First-principles data

crystal & space group & method & remark & result \\
\hline
RbRhSe2 & R-3m & r2SCAN & - & hole eff. mass (ab plane) 0.96 m0; mh* along c 2.3 m0 \\
trigonal CsPbErBr6 & P312 & r²SCAN+rVV10 shifted to the HSE06 gap & 4f levels left out & direct optical absorption onset E_onset at 1 μm⁻¹ 4.92 eV; calculated absorption onset energy minus bandgap 0.01 eV; direct optical absorption onset E_onset at 10 μm⁻¹ 5.02 eV; α_direct at λ = 589 nm 0.00 per μm; photovoltaic efficiency limit of a 0.5 μm film from direct optical transitions 0.0 % \\
orthorhombic Sc5Al2Bi2 & Cmce & r2SCAN & - & average Sc Bader charge 1.43 e; average Al Bader charge -1.89 e; average Bi Bader charge -1.68 e \\
tetragonal BaY2ZnS5 & I4/mcm & r2SCAN & - & shear modulus G 38.8 GPa; modulus of elasticity 98.5 GPa; Poisson ratio (ν) 0.27; calculated density 4.48 g cm⁻³; bulk modulus of elasticity 71.5 GPa; universal elastic anisotropy index 0.16 \\